Calculated properties

crystal & case & functional & remark & result \\
\hline
SbH3 adsorbate on the clean (111) surface of copper & 1.14 intact molecules per nm² & r²SCAN+rVV10 & at best metastable, as a reacted form is lower in r2SCAN+rVV10 & surface distortion energy 0.01 eV; adsorbate strain energy (distortion/interaction analysis) 0.04 eV; interaction energy of the deformed adsorbate and surface -0.92 eV; non-local van der Waals contribution to the adsorption energy -0.27 eV; adsorption-induced change in zero-point energy 0.04 eV; highest adsorbate harmonic frequency 1952 cm⁻¹ \\
surface reaction H2(ads) → 2 H(ads) on Ru(0001) with 1.3 preadsorbed EtCp ligands per nm² & slab cell with a surface area of 1.59 nm² & RPBE//rev-vdW-DF2 & not checked against measurements; an adsorbed state may be short-lived & energy of reaction with all species adsorbed separately -0.21 eV \\
In2O3 (amorphous) & In atom (bonded to 4 O; 2.75 Å from the defect) at an O vacancy holding two H (charge +2; as one H on metal and a hydroxyl; the missing O was bonded to 4 In; nearest metals In at 1.9 Å, In at 2.2 Å, In at 2.3 Å, In at 2.5 Å and In at 3.7 Å) & r2SCAN meta-GGA & not checked against measurements; a learned potential made the glass; without the cell's charged background, about 0.2 eV higher per unit of positive charge; with the core hole its sign may differ & initial-state indium 1s core-electron binding energy minus its mean value in the film without defects -0.05 eV; In 1s binding energy shift without final-state effects, relative to the same atom in the absence of the defect 0.20 eV \\
a-Si3N4 with 4.3 NH2/nm² and 4.3 NH/nm² & reaction N-H* + SiH(NMe2)3 → N-SiH(NMe2)2* + HNMe2 (SiH(NMe2)3 = tris(dimethylamino)silane), in-plane cell area 1.16 nm² & rev-vdW-DF2//r²SCAN+rVV10 & r2SCAN+rVV10 missed its lab check on barriers; its edge-sharing tetrahedra may be unusually reactive; one patch of a glass that a learned potential made; the adsorbed and transition states count from slightly different forms of the surface; the slab has a lower form & activation barrier relative to the adsorbed state 1.21 eV \\